First-principles data

HSE06 ΔSCF on r2SCAN geometries predicts that O on As's site next to a vacancy of Ga in zinc-blende GaAs (space group F-43m) (charge -2, atom: Ga with 1 O at 2.00 Å and 3 As at 2.47 to 2.51 Å, 2.0 Å from the defect) (remark: such values missed their lab check, which had only other elements; one k-point can split like atoms by about 0.3 eV) has a Ga 2p core-level shift relative to the perfect crystal of 0.07 eV.